{"formula": "a 6-atom In cluster on bare β-Mo2N(001)", "case": "unreacted with the surface", "xc": "r2SCAN+rVV10", "remark": "this method missed its lab check; a larger cell may hold a lower, longer shape; the slab's magnetism may be an artefact", "energy of the heaped or upright form relative to the flat-lying form [eV]": 0.52}